DFT results

Crystal  Space group  System  Functional  Remark  Lowest plasmon energy (best-conducting or mean polarization) [eV]
CaAcZn2  Fm-3m  -  r2SCAN, for the best-conducting or the mean polarisation  -  11.34
Ir5Sn7  P-4n2  wavelength: 633, thickness: 10  r2SCAN, for the best-conducting or the mean polarisation  above a zero of ε1 at 1.11 eV that is too damped to count  16.36
Ti3Tc  Immm  -  r2SCAN, for the best-conducting or the mean polarisation  above a zero of ε1 at 1.29 eV that is too damped to count  10.04
rhombohedral CuGePSe  R3m  -  r2SCAN, for the best-conducting or the mean polarisation  above a zero of ε1 at 0.53 eV that is too damped to count  17.83
monoclinic ordered NiGe$_{0.75}$Si$_{0.25}$  P2$_{1}$/m  -  r2SCAN, for the best-conducting or the mean polarisation  above a zero of ε1 at 1.18 eV that is too damped to count  19.40
PrSbTe  P4/nmm  -  r2SCAN, for the best-conducting or the mean polarisation  above a zero of ε1 at 1.97 eV that is too damped to count  15.13
tetragonal Ti$_{4}$CoAg  P4/mmm  -  r2SCAN, for the best-conducting or the mean polarisation  above a zero of ε1 at 0.45 eV that is too damped to count  12.46
monoclinic LiNb$_{10}$O$_{18}$  P2$_{1}$/c  -  r2SCAN, for the best-conducting or the mean polarisation  above a zero of ε1 at 0.61 eV that is too damped to count  13.87
Sc5S7  C2/m  wavelength: 633, thickness: 10  PBEsol, for the best-conducting or the mean polarisation  above a zero of ε1 at 0.95 eV that is too damped to count  18.97
hexagonal Y$_{6}$CoBi$_{2}$  P-62m  -  r2SCAN, for the best-conducting or the mean polarisation  above a zero of ε1 at 0.43 eV that is too damped to count  13.39
MnNi6Ge  Fm-3m  -  r2SCAN, for the best-conducting or the mean polarisation  above a zero of ε1 at 0.46 eV that is too damped to count  14.01
B2 NiAl  Pm-3m  -  r2SCAN, for the best-conducting or the mean polarisation  above a zero of ε1 at 1.89 eV that is too damped to count  18.17
tetragonal YCu$_{2}$Sn$_{2}$  P4/nmm  -  r2SCAN, for the best-conducting or the mean polarisation  above a zero of ε1 at 1.54 eV that is too damped to count  13.50
α-YAl$_{3}$  -  wavelength: 633, thickness: 10  r2SCAN, for the best-conducting or the mean polarisation  above a zero of ε1 at 1.27 eV that is too damped to count  14.55
orthorhombic Sc$_{3}$Mg$_{4}$Al  Immm  -  r2SCAN, for the best-conducting or the mean polarisation  above a zero of ε1 at 0.88 eV that is too damped to count  12.45
cubic BaPtGe  P2$_{1}$3  -  r2SCAN, for the best-conducting or the mean polarisation  above a zero of ε1 at 0.48 eV that is too damped to count  10.69